compound	case	functional	remark	isotropic part of the ⁷⁵As hyperfine interaction [MHz]	⁷⁵As anisotropic hyperfine constant b (A∥ = a + 2b) [MHz]
gallium(III) arsenide	silver on the gallium site, charge -1, spin 1/2, about C1 symmetry, nucleus: As with 3 Ga at 2.40 to 2.44 Å and 1 Ag at 2.51 Å, 4.06 Å from the atom with the most spin	DD-PBE0 on HSE06 geometries	sensitive to the k-mesh; the isotropic part lacks core polarization	39.9	31.4